First-principles data

## ZrRuAl (P-62m), (10-10) surface, 14.7 Å film
MS-B86bl results
density of electronic states g(E) within roughly 0.2 eV on either side of the Fermi level: 0.654 states/eV per atom

## orthorhombic Cd5 S3 Se1 Te1(010) (Imm2), 4.3 Å film
HSE06 results
electron affinity χ: 3.41 eV

## rhombohedral Ni2 Pd1 Sc4 Zn1 (R-3m)
HSE06 results
calculated band gap E_g: 0.00 eV

## rhombohedral Ni1 Te1(11-20) (R3m), 10.3 Å film
HSE06 results
density of electronic states g(E) within roughly 0.2 eV on either side of the Fermi level: 0.215 states/eV per atom